Calculated properties

Li$_6$Al$_2$Si (No. 164) by GGA-PBEsol -> bulk modulus 38 GPa
RhVO$_4$ (No. 78) by HSE -> calculated direct band gap 2.07 eV, ρ 5.80 g cm⁻³, energy above the convex hull of competing phases 71 meV atom⁻¹
Ti$_2$V$_2$O$_9$ (No. 15) by r²SCAN -> magnetization M 0.00 μB per atom
Be5Al6O14 (P21) by r²SCAN -> shear modulus 124 GPa, E-modulus 309 GPa